| formula | case | theory | lowest Wiberg bond order from In to hydroxide | highest Wiberg bond order from In to hydroxide |
|---|---|---|---|---|
| monoanion [In(OH)₄]⁻ in water solution | singlet tetrahedral complex | ωB97M-V/SMD//B3LYP-D4 with no outer waters | 0.54 | 0.55 |